Calculated properties

Task: estimate the DFT-LDA result for a neutral Li vacancy (next to 4 Ga and 4 Li) in Li2RhGa (F-43m) (32-atom cell).
Answer: average DOS within approximately ±0.4 eV of the Fermi level 0.320 states/eV per atom

Q: What does GGA-PBEsol give for a Ca_La center (next to 4 La and 12 Pt) in La3YPt8 (Cm) (1 out of 9) (remark: doubtful: the average over energy may be far from the value at the Fermi level itself, and can even change the other way)?
A: The average DOS within approximately ±0.4 eV of the Fermi level is 0.512 states/eV per atom.

Task: estimate the HSE result for a Cd_Ru center (site 2 of 2) in Ru2Si (Pnma) (1 out of 16).
Answer: average DOS within approximately ±0.4 eV of the Fermi level 0.448 states/eV per atom

Q: What does HISS give for a Ga_i^{0} center in Ba2In3Ga4Sn (P-4m2) (30-atom host supercell)?
A: The average DOS within approximately ±0.4 eV of the Fermi level is 0.241 states/eV per atom.